compound; system; method; remark; result
the reaction Cu(iPr-amd)* → Cu(CH3CH(CH2)NC(CH3)NCH(CH3)CH3)* + H* on Al-terminated θ-CuAl2(001) precovered with 2.7 CH3CH(CH2)CH3 per nm²; 1.83 nm² cell, iPr-amd: N,N'-diisopropylacetamidinate; r²SCAN+rVV10//rev-vdW-DF2; "the same calculation in rev-vdW-DF2 missed its lab check on clean surfaces' barriers; the surface itself rearranges; the layer rearranges into a lower form than its reference; counts from the reactant's rearranged layer; the search may have missed a lower arrangement of the layer"; activation barrier from the adsorbed reactant 1.81 eV
reaction Rh(C2H4)2(acac)* → Rh(C2H4)(acac)* + C2H4* on Rh(211) precovered with 7.3 CO per nm²; 1.78 nm² cell, acac: acetylacetonate; rev-vdW-DF2; "this method missed its lab check on clean surfaces' barriers; the barrier may be far too high, as the path may not begin at the reactant's lowest pose; a lower path may have been missed; DFT didn't follow the whole path"; "activation barrier from the adsorbed reactant 1.19 eV; energy of the transition state relative to the gas-phase reactant -0.41 eV"